First-principles data

We ran ωB97M-V//r²SCAN+rVV10 on the reaction BCl3(g) + H* → BCl2* + HCl(g) (exchange with a surface group; the two bonds swap partners) at a surface Si atom that is rebonded to a step on H-covered Si(001)-2×1 with rebonded SB steps (4.73 nm² cell) (remark: not checked against measurements) and found that its adsorption energy of the reactant before it reacts (negative values mean binding) is -0.37 eV, its ΔE_rxn from the separated reactants to the separated products is 0.66 eV, its ΔE_rxn from the separated reactants to the adsorbed products, prior to desorption is 0.37 eV and its E_des of the gaseous product is 0.29 eV.
We ran HSE06-D3(BJ)//r²SCAN+rVV10 with a CCSD(T) cluster correction on the etch step (*O)2SiF2 + CHF3(g) → (*O)SiF3 + *OCHF2 (CHF3 breaking the Si-O back bond; once the site has reacted with 1 HF) on SiO2(101) surface in the α-cristobalite phase with a silanol number of 4.9 OH/nm² (single silanols) (1.63 nm² cell) (remark: not checked against measurements) and found that its ΔE_ads prior to reaction (< 0 when bound) is -0.24 eV and its product energy relative to the separated reactants is 0.06 eV.